* Co2ZrSn (space group No. 194): DFT (r2SCAN) calculated bandgap energy 0.0 eV